DFT results

When La2Pt (I4/mcm) is calculated with PET-OMat-S (machine-learned potential), the enthalpy of formation is -0.77 eV per atom.

When LaCu5 (F-43m) is calculated with PET-OMat-S (machine-learned potential), the Hill-averaged shear modulus GH is 18.62 GPa, the Hill-averaged Young's modulus is 52.40 GPa, the C11 is 119.2 GPa, the C12 is 81.34 GPa, the C44 is 18.43 GPa and the isotropic Poisson ratio (VRH) is 0.407.